Computed values

When Sn replacing In near the interface of an amorphous Al2O3 layer on amorphous In3GaZn2O8 (6.6 Å into the amorphous In3GaZn2O8 from interface 1, at a site bonded to 6 O) is calculated with TASK (remark: one site in one model; shallow levels aren't counted), the Fermi-level-independent charge state in the band gap of amorphous In3GaZn2O8 is 1 e.